DFT results

| Formula | Symmetry | Case | Theory | Remark | Result | measured |
|---|---|---|---|---|---|---|
| SrCaTe2 | R3m | - | DFT (r2SCAN) | - | lowest optical phonon frequency at Γ (imaginary shown as negative) 77.30 cm⁻¹; orientation-averaged phonon thermal conductivity at room temperature 3.460 W/(m·K); in-plane (⊥ c) lattice thermal conductivity at room temperature 3.457 W/(m·K); c-axis κ_lat at room temperature 3.468 W/(m·K); direction-averaged lattice contribution to the thermal conductivity at room temperature with every element isotopically pure 3.536 W/(m·K) | - |
| CaZrPbO5 | P-1 | - | DFT (PBEsol) | - | average ε∞ 5.367; orientationally averaged refractive index in the long-wavelength limit 2.317 | - |
| Sc2SiGeSe6 | R3, #146 | biaxial ε∥ = -3%, (0001) plane | MACE-MPA-0+D3(BJ) (machine-learned potential) | - | lowest optical phonon frequency at Γ (imaginary shown as negative) 80.34 cm⁻¹ | - |
| YAsO3 | R3m, #160 | - | r2SCAN+D3(BJ)-ATM | without LO-TO splitting | highest phonon wavenumber at q = 0 (without LO–TO splitting) 752 cm⁻¹ | - |
| SrBe2PAs | I4mm | - | hybrid DFT (HSE06) | - | calculated band gap Eg 1.28 eV | - |
| MgZrZn | P4/nmm, #129 | biaxial ε∥ = +1.2%, (001) plane | DFT (PBEsol) | - | volume 19.3 Å^3/atom | - |
| Lu5N4 | R-3m, #166 | at the lattice parameters of Sc5N4 | r2SCAN+D3(BJ) | without LO-TO splitting | highest phonon wavenumber at q = 0 (without LO–TO splitting) 659 cm⁻¹ | - |
| MgZn7S7Se | P3m1, #156 | at the lattice parameters of CdZn7S7Se | mBJ | - | calculated band gap Eg 3.27 eV | - |
| SnSi5 | I-4m2, #119 | +3% [001] uniaxial strain, lateral dimensions fixed | GFN1-xTB (tight binding) | - | total energy per atom referenced to zero strain 7.689 meV/atom; uniaxial stress (tension positive) 3.437 GPa | - |
| HfSn2S5Se | P3m1, #156 | - | rVV10 | - | K0 37 GPa | - |
| Cu2Au | Immm, #71 | - | rMS-RPBEl | doubtful: it includes the strain energy of another functional's geometry | ΔHf -0.06 eV/atom | - |
| ZrTa2C | Cmmm, #65 | biaxial ε∥ = -1%, (001) plane | DFT (r2SCAN) | - | volume 16.0 Å^3/atom | - |
| Co4FeNi3 | Im-3m | - | DFT (PBEsol) | - | lowest optical phonon frequency at Γ (imaginary shown as negative) -156.4 cm⁻¹ | - |
| K2Pt3Se4 | Fmmm | - | WC | - | ΔHf -0.63 eV/atom | - |
| 1T-stannic sulfide | - | external pressure of 3 GPa | HSE06+D3(BJ) | - | calculated band gap Eg 2.03 eV | SnS2 (hexagonal, P-3m1) at ambient pressure: band gap 2.3 eV |
| SnAuAgIn | I-4m2 | - | r2SCAN+rVV10 | - | ΔHf 0.02 eV/atom | - |